CuO in P6₃mc, hexagonal, at 2.5 GPa by MACE-MPA-0 (machine-learned potential) => H − H(P63/mmc) -99.95 meV/atom
CoSe in P63mc, at 3 GPa by r²SCAN+rVV10 (remark: doubtful: it includes the strain energy of another functional's geometry) => H − H(P63/mmc) 202.7 meV/atom